Computed values

| Compound | Case | Functional | Remark | Net spin moment (charge state +2) [μB] | Shortest distance across the vacancy, Si-Si (charge state +2) [Å] |
|---|---|---|---|---|---|
| O vacancy near the interface of nitrided SiO2 on 4H-SiC(11-20) | site in the amorphous SiO2 film, 2.6 Å off interface 1, CN = 2 (Si) | hybrid DFT (HSE06) | one site in one model; its rebonding leaves an atom further out short of a bond | 0.00 | 3.41 |